Simulation summary

crystal; symmetry; method; result
hexagonal Cu6GaSn; P-6m2, #187; r²SCAN; "density 9.002 g/cm³; mean distance to the nearest neighbour 2.585 Å; mean distance from Ga to its 12 nearest neighbours 2.653 Å"
triclinic LuSc5IrO12; P1, #1; HSE06; "density 5.937 g/cm³; mean distance to the nearest neighbour 1.997 Å; lattice constant a 6.040 Å; lattice constant b 6.127 Å; lattice constant c 6.179 Å; mean distance from Sc to its 6 nearest neighbours 2.131 Å"
Hf2ZrN; C2/m; r²SCAN; "density 10.91 g/cm³; mean distance to the nearest neighbour 2.232 Å; mean distance from Zr to its 2 nearest neighbours 2.310 Å"
Cs2ZnCl4F; P4/mmm; r²SCAN; "density 3.272 g/cm³; mean distance to the nearest neighbour 2.595 Å; lattice constant a 7.614 Å; lattice constant c 4.307 Å; mean distance from F to its nearest neighbour 2.153 Å; mean distance from Cl to its nearest neighbour 2.382 Å"